Calculated properties

low-cristobalite SiO2(101) carrying 4.9 single (Q³) SiOH groups per 100 Å², reaction O-GeCl3* + H2O → O-GeCl2(OH)* + HCl (co-reactant's ligand exchange; following O-H* + GeCl4 → O-GeCl3* + HCl; the grafted Ge is bonded to one O of the surface), simulation cell of area 1.63 nm²
functional: transition-state theory on HSE06-D3(BJ)//r2SCAN+rVV10 with a CCSD(T) cluster correction
remark: r2SCAN+rVV10 missed its lab check on barriers
log10 of the pseudo-first-order rate constant (s⁻¹) for reaction of a free site with the gas at 1 Torr and 100 °C: -4.2
log10 of the pseudo-first-order rate constant (s⁻¹) for reaction of a free site with the gas at 1 Torr and 200 °C: -3.3
log10 of the pseudo-first-order rate constant (s⁻¹) for reaction of a free site with the gas at 1 Torr and 300 °C: -2.7
log10 of the pseudo-first-order rate constant (s⁻¹) for reaction of a free site with the gas at 1 Torr and 400 °C: -2.3
log10 k for the surface reaction of the adsorbed reactant (k in s⁻¹, 100 °C): -2.4
log10 k for the surface reaction of the adsorbed reactant (k in s⁻¹, 200 °C): 0.4

Ge(100)-(2×1), with one OH and one H on each dimer, and every OH on the same side of the row, etch step (*Ge)2(*GeH)Ge(OH) + H2O(g) → (*Ge)(*GeH)Ge(OH)2 + *GeH (H2O breaking the Ge-Ge back bond), at the Ge that starts bonded to O at 1.80, Ge at 2.44, Ge at 2.45 and Ge at 2.52 Å, whose 2.45 Å bond breaks, 1.28 nm² cell
functional: transition-state theory on HSE06-D3(BJ)//r2SCAN+rVV10
remark: r2SCAN+rVV10 missed its lab check on barriers
log₁₀[r(1 Torr, 25 °C)/s⁻¹] for reaction from the gas phase (r per free site): -16.2
log₁₀[r(1 Torr, 250 °C)/s⁻¹] for reaction from the gas phase (r per free site): -8.3
log₁₀[r(1 Torr, 600 °C)/s⁻¹] for reaction from the gas phase (r per free site): -4.0
log₁₀ of the surface reaction rate constant k (s⁻¹) from the adsorbed state at 25 °C: -16.0
log₁₀ of the surface reaction rate constant k (s⁻¹) from the adsorbed state at 250 °C: -3.9
log₁₀ of the surface reaction rate constant k (s⁻¹) from the adsorbed state at 600 °C: 2.6